First-principles data

compound  symmetry  case  theory  result
In2Au  #225  Ag_In center, 1 in 16  DFT (r2SCAN)  a-axis lattice constant 6.549 angstrom; mean distance between the dopant and its 4 nearest neighbours 2.877 angstrom; relative variation of the volume per atom -0.783 %
ZnMg2Ba3  #123  -  DFT (r2SCAN)  a-axis lattice constant 4.204 angstrom; c 13.23 angstrom
W2MoO8  #38  N_O center (site 2 of 6), 6.25% N  DFT (r2SCAN)  a-axis lattice constant 3.776 angstrom; lattice constant b 6.511 angstrom; c 10.20 angstrom; mean distance between the dopant and its 3 nearest neighbours 2.018 angstrom; relative variation of the volume per atom 0.082 %
NbTi5C6  P-3m1  Mg substituting for Ti (site 1 of 3), 1 in 20  DFT (r2SCAN)  a-axis lattice constant 3.092 angstrom; c 15.06 angstrom; mean distance between the dopant and its 6 nearest neighbours 2.246 angstrom; relative variation of the volume per atom 0.591 %
SnGa5Ti4  #83  -  DFT (r2SCAN)  a-axis lattice constant 6.358 angstrom; c 4.013 angstrom; mass per unit volume 6.744 g/cm^3; average nearest-neighbor distance 2.659 angstrom; closest atom–atom distance 2.622 angstrom
AuBa2Si  #160  -  DFT (r2SCAN)  a-axis lattice constant 4.533 angstrom; c 26.72 angstrom; mass per unit volume 5.235 g/cm^3; average nearest-neighbor distance 3.001 angstrom; closest atom–atom distance 2.617 angstrom
beta-silver gallium oxide  -  Al_Ga center, 1 in 8  DFT (r2SCAN)  a-axis lattice constant 5.516 angstrom; lattice constant b 7.133 angstrom; c 5.493 angstrom; mean distance between the dopant and its 4 nearest neighbours 1.764 angstrom; relative variation of the volume per atom -0.880 %
Al2IrHf  #63  Ni_Ir center, 1 in 8  DFT (r2SCAN)  a-axis lattice constant 4.125 angstrom; lattice constant b 9.578 angstrom; c 6.716 angstrom; mean distance between the dopant and its 9 nearest neighbours 2.594 angstrom; relative variation of the volume per atom -1.143 %
ZnNbSc2  #123  -  DFT (r2SCAN)  a-axis lattice constant 3.123 angstrom; c 8.005 angstrom
HfCa6S8  #225  -  DFT (r2SCAN)  a-axis lattice constant 11.31 angstrom; mass per unit volume 3.102 g/cm^3; average nearest-neighbor distance 2.710 angstrom; mean S–neighbor distance (5 nearest neighbors) 2.796 angstrom
In2SbTe  #123  -  DFT (r2SCAN)  a-axis lattice constant 4.364 angstrom; c 6.110 angstrom; mass per unit volume 6.835 g/cm^3; average nearest-neighbor distance 3.055 angstrom; closest atom–atom distance 3.055 angstrom
HgCu2GeSe2Te2  #5  Au_Hg center, 1 in 4  DFT (r2SCAN)  a-axis lattice constant 12.91 angstrom; lattice constant b 5.962 angstrom; c 5.953 angstrom; mean distance between the dopant and its 4 nearest neighbours 2.664 angstrom; relative variation of the volume per atom -1.069 %
Ga2IrTi5  #139  -  DFT (r2SCAN)  a-axis lattice constant 4.539 angstrom; c 12.02 angstrom; mass per unit volume 7.660 g/cm^3; average nearest-neighbor distance 2.703 angstrom; closest atom–atom distance 2.699 angstrom
potassium hexachloromanganate(II)  #229  Br_Cl center, 1 in 18  DFT (r2SCAN)  a-axis lattice constant 8.902 angstrom; mean dopant–nearest-neighbour distance 2.726 angstrom; relative variation of the volume per atom 0.693 %
21R-SiC  R3m  Sn substituting for Si (site 1 of 7), 14.3% Sn  hybrid DFT (HSE06)  a-axis lattice constant 3.143 angstrom; c 54.18 angstrom; mean distance between the dopant and its 4 nearest neighbours 2.074 angstrom; relative variation of the volume per atom 7.329 %
RuLaSbO6  #149  Fe_Ru center, 1 in 6  DFT (r2SCAN)  a-axis lattice constant 5.264 angstrom; c 5.188 angstrom; mean distance between the dopant and its 6 nearest neighbours 2.034 angstrom; relative variation of the volume per atom -0.223 %